Simulation summary

We ran the study of adsorption in HSE06+D4 (starting from r2SCAN's structures) on the (001) surface of Sc2Ga2Al5 (space group P4/mmm) and found that its energy change on chlorine adsorption using the HSE06 hybrid functional with Grimme's D4 dispersion is -1.27 eV.

We ran the study of adsorption in HSE06+D4 (starting from r2SCAN's structures) on the (0001) surface of Mg4Zn7Al10 (space group P-3) and found that its energy change on chlorine adsorption using the HSE06 hybrid functional with Grimme's D4 dispersion is -1.35 eV, its energy of adsorption of OH from the D4-corrected HSE06 hybrid functional is -0.87 eV and its HSE06-D4 adsorption energy of Cl relative to that of OH is -0.48 eV.